Calculated properties

Crystal; Case; Functional; Remark; Barrier height referenced to the adsorbed state [eV]; Transition state energy with respect to the isolated reactants [eV]; Reverse activation barrier measured from the adsorbed final state [eV]
α-cristobalite SiO₂(101) terminated by 4.9 non-geminal single silanol groups per nm²; reaction O-H* + SiMe3(NMe2) → O-SiMe2(NMe2)* + CH4 (first ligand exchange), surface supercell of 1.63 nm²; HSE06-D3(BJ)//r2SCAN+rVV10; "r2SCAN+rVV10 missed its lab check on barriers; a higher saddle may lie on the way"; 2.13; 1.13; 3.12